Simulation summary

Q: What does r2SCAN give for a Zn atom (bonded to 4 O; 3.25 Å from the defect) at an O vacancy holding two H (charge 0; as two H on metals; the missing O was bonded to 2 In and 2 Zn; nearest metals Zn at 1.9 Å, Zn at 2.3 Å, In at 2.4 Å, In at 2.6 Å and Zn at 2.7 Å) in a-InZnO (In:Zn = 1:3) (remark: such values missed their lab check; a learned potential made the glass; includes a lasting rearrangement of the glass)?
A: The quadrupole coupling C_Q of ⁶⁷Zn is -15.6 MHz and the field-gradient asymmetry η is 0.81.

Task: estimate the HSE06 on r2SCAN geometries result for a Zn atom (bonded to 4 O; 3.40 Å from the defect) at an O vacancy holding one H (charge -1; as H on metal; the missing O was bonded to 2 In, 1 Ga and 1 Zn; nearest metals In at 2.1 Å, Ga at 2.1 Å, Zn at 2.2 Å, In at 2.3 Å and Zn at 3.3 Å) in InGaZnO4 with an amorphous structure (remark: such values missed their lab check; a learned potential made the glass; it may ionize in a larger cell; metals trap two of the electrons, and in HSE06 such forms are almost never as stable as charge +1).
Answer: quadrupole coupling C_Q of ⁶⁷Zn -18.2 MHz

Task: estimate the LAK on r2SCAN geometries result for a Zn atom (bonded to 4 O; 3.76 Å from the defect) (the lower in coupling of 2 such) at an O vacancy (charge 0; the missing O was bonded to 1 In, 1 Ga and 2 Zn; nearest metals Ga at 1.7 Å, Zn at 1.7 Å, Zn at 1.9 Å, In at 2.8 Å and Ga at 3.5 Å) in amorphous InGaZnO_x (In/Ga/Zn molar ratio 1/3/6) (remark: such values missed their lab check; a learned potential made the glass; the sign means little, as η is near 1).
Answer: quadrupole coupling C_Q of ⁶⁷Zn -13.8 MHz

Task: estimate the LAK on r2SCAN geometries result for a Zn atom (bonded to 4 O; 3.60 Å from the defect) at an O vacancy (charge +2; the missing O was bonded to 2 Ga and 1 Zn; nearest metals Zn at 2.6 Å, Ga at 3.0 Å, Zn at 3.1 Å, Ga at 3.1 Å and In at 3.1 Å) in amorphous InGaZnO_x (In/Ga/Zn molar ratio 1/1/4) (remark: such values missed their lab check; a learned potential made the glass; includes a lasting rearrangement of the glass).
Answer: quadrupole coupling C_Q of ⁶⁷Zn 13.8 MHz

Task: estimate the HSE06 on r2SCAN geometries result for a Zn atom (with a share of the trapped electrons; neighbours O at 1.93 and 1.98 Å; nearest metal Zn at 2.53 Å; 1.45 Å from the defect) at an O vacancy (charge 0; the missing O was bonded to 4 Zn; nearest metals Zn at 1.5 Å, Zn at 1.7 Å, Zn at 2.0 Å, Zn at 2.1 Å and Zn at 2.8 Å) in a-GaZnO (Ga:Zn = 1:5) (remark: such values missed their lab check; a learned potential made the glass).
Answer: quadrupole coupling C_Q of ⁶⁷Zn 36.9 MHz and field-gradient asymmetry η 0.25

Task: estimate the r2SCAN result for a Zn atom (bonded to 4 O; 3.49 Å from the defect) at an O vacancy holding two H (charge 0; as two H on metals; the missing O was bonded to 1 In and 3 Zn; nearest metals Zn at 1.8 Å, In at 2.1 Å, Zn at 2.1 Å, Zn at 2.6 Å and Zn at 3.5 Å) in amorphous InGaZnO_x (In/Ga/Zn molar ratio 1/1/2) (remark: such values missed their lab check; a learned potential made the glass).
Answer: quadrupole coupling C_Q of ⁶⁷Zn -14.3 MHz and field-gradient asymmetry η 0.62

Q: What does HSE06 on r2SCAN geometries give for a Zn atom (bonded to 5 O; 3.95 Å from the defect) at an O vacancy (charge 0; the missing O was bonded to 2 In, 1 Ga and 1 Zn; nearest metals In at 1.4 Å, Ga at 1.6 Å, In at 2.5 Å, Zn at 2.6 Å and Ga at 3.7 Å) in amorphous InGaZnO_x (In/Ga/Zn molar ratio 1/3/2) (remark: such values missed their lab check; a learned potential made the glass; the sign means little, as η is near 1)?
A: The quadrupole coupling C_Q of ⁶⁷Zn is 8.2 MHz.

Task: estimate the HSE06 on r2SCAN geometries result for a Zn atom (bonded to 4 O; 3.84 Å from the defect) at interstitial H (charge +1; as a hydroxyl; nearest metals Zn at 2.4 Å, In at 2.8 Å, Zn at 2.8 Å, Zn at 2.8 Å and In at 2.9 Å) in amorphous In-Zn oxide (In:Zn = 1:5) (remark: such values missed their lab check; a learned potential made the glass; includes a lasting rearrangement of the glass).
Answer: quadrupole coupling C_Q of ⁶⁷Zn -25.6 MHz

Q: What does r2SCAN with semicore states give for a Zn atom (bonded to 5 O at 1.97 to 2.19 Å) in amorphous In-Ga-Zn oxide (In:Ga:Zn = 2:1:1) (defect-free, quenched sample 7) (remark: such values missed their lab check; a learned potential made the glass)?
A: The quadrupole coupling C_Q of ⁶⁷Zn is 22.2 MHz.

Task: estimate the HSE06 on r2SCAN geometries result for a Zn atom (bonded to 4 O; 3.83 Å from the defect) at an O vacancy (charge 0; the missing O was bonded to 1 In and 3 Zn; nearest metals In at 1.3 Å, Zn at 1.7 Å, Zn at 2.4 Å, Zn at 2.6 Å and Zn at 3.5 Å) in a-InZnO (In:Zn = 1:2) (remark: such values missed their lab check; a learned potential made the glass).
Answer: quadrupole coupling C_Q of ⁶⁷Zn -15.8 MHz

Q: What does LAK on r2SCAN geometries give for a Zn atom (bonded to 4 O; 3.13 Å from the defect) at an O vacancy (charge +2; the missing O was bonded to 2 In, 1 Ga and 1 Zn; nearest metals Zn at 2.0 Å, In at 2.2 Å, Ga at 2.3 Å, In at 2.6 Å and Zn at 3.1 Å) in amorphous InGaZnO_x (In/Ga/Zn molar ratio 4/2/3) (remark: such values missed their lab check; a learned potential made the glass)?
A: The quadrupole coupling C_Q of ⁶⁷Zn is -15.8 MHz.

Q: What does LAK on r2SCAN geometries give for a Zn atom (bonded to 4 O; 3.52 Å from the defect) at interstitial H (charge -1; as H on metal; nearest metals Ga at 1.7 Å, In at 1.9 Å, In at 3.0 Å, Ga at 3.0 Å and In at 3.2 Å) in amorphous InGaZnO_x (In/Ga/Zn molar ratio 2/1/2) (remark: such values missed their lab check; a learned potential made the glass; usually not the lowest form at this charge)?
A: The quadrupole coupling C_Q of ⁶⁷Zn is 18.2 MHz.

Q: What does r2SCAN give for a Zn atom (bonded to 4 O; 3.14 Å from the defect) at interstitial H (charge -1; as a hydroxyl; nearest metals Ga at 2.3 Å, Ga at 2.5 Å, Ga at 2.6 Å, Zn at 3.1 Å and Zn at 3.1 Å) in a-GaZnO (Ga:Zn = 1:2) (remark: such values missed their lab check; a learned potential made the glass; metals trap two of the electrons, and in HSE06 such forms are almost never as stable as charge +1)?
A: The quadrupole coupling C_Q of ⁶⁷Zn is -15.7 MHz and the field-gradient asymmetry η is 0.06.

Task: estimate the HSE06 on r2SCAN geometries result for a Zn atom (bonded to 4 O; 3.93 Å from the defect) at an O vacancy holding one H (charge +1; as H on metal; the missing O was bonded to 4 In; nearest metals In at 1.9 Å, In at 2.3 Å, In at 2.3 Å, In at 2.4 Å and In at 3.8 Å) in amorphous InGaZnO_x (In/Ga/Zn molar ratio 5/1/6) (remark: such values missed their lab check; a learned potential made the glass).
Answer: quadrupole coupling C_Q of ⁶⁷Zn 14.2 MHz